Simulation summary

r2SCAN gives a gallium substitutional on germanium (GaGe) (next to 5 Ge and 5 W) in WGeSi (Amm2) (1 in 8) an electronic DOS in a window of about ±0.4 eV centered on the Fermi energy of 0.193 states/eV per atom.

LDA predicts that SrRuO3 (Cmcm) has an electronic DOS in a window of about ±0.4 eV centered on the Fermi energy of 0.624 states/eV per atom.